Calculated properties

formula  symmetry  functional  formation energy from the elements [eV atom⁻¹]
BaRh$_2$Si$_2$ (barium rhodium silicide)  #14  r2SCAN  -1.0
Co$_2$NiSi (cobalt nickel silicide)  #123  r2SCAN  -0.3